Computed values

Crystal & Symmetry & System & Theory & Maximum absolute m$_{orb}$ over all atomic sites [μB] \\
\hline
vanadium monoxide (VO) & P$\bar{6}$2m, hexagonal & - & r2SCAN+SOC & 0.033 \\
CuAu-I-type PtMn & - & +1.5% uniaxial strain along [100] & PBEsol+SOC & 0.039 \\
KMn$_{2}$S$_{2}$ & I4/mmm, tetragonal & - & PBEsol+SOC & 0.016 \\
Ti$_{3}$MnFe$_{2}$ & P4/mmm, tetragonal & - & PBEsol+SOC & 0.011 \\